{"formula": "reduced-density amorphous InGaZnO4 (ρ = 5.24 g cm⁻³)", "case": "O atom (bonded to 1 In and 2 Zn; 3.60 Å from the defect) at an O vacancy (charge 0; the missing O was bonded to 1 Ga and 3 Zn; nearest metals Ga at 1.6 Å, Zn at 1.7 Å, Zn at 2.5 Å, Zn at 2.6 Å and Zn at 3.7 Å)", "xc": "HSE06 on r2SCAN geometries", "remark": "such values missed their lab check; a learned potential made the glass", "¹⁷O C_Q [MHz]": 3.95}